DFT results

| formula | symmetry | functional | result |
|---|---|---|---|
| potassium dawsonite (KAl(CO3)(OH)2) | - | DFT-r2SCAN | energy spacing of the two uppermost valence bands 0.08 eV |
| Cs3Ce2AcSe6 | C2/m, #12 | r²SCAN+rVV10 | Ac 5f electron count per atom (filled states) 0.4; occupied Ac 5f band center relative to the valence band maximum -2.26 eV; Se 4p electron count per atom (filled states) 4.8; occupied Se 4p band center relative to the valence band maximum -2.47 eV |
| Ca4Ti3O10 | I4/mmm, #139 | r²SCAN shifted to the HSE06 gap | long-wavelength limit of the optical refractive index n∞ 2.14; electronic contribution to the dielectric constant 4.59; real refractive index (589 nm) 2.21; optical birefringence (λ → ∞) 0.029; optical birefringence at 589 nm 0.032; Abbe no. 22 |
| Ti4ZnAl5 | P4/m, #83 | DFT-r2SCAN | average QTAIM atomic volume of Ti 12.6 Å³; average QTAIM atomic volume of Zn 17.6 Å³; average QTAIM atomic volume of Al 18.0 Å³ |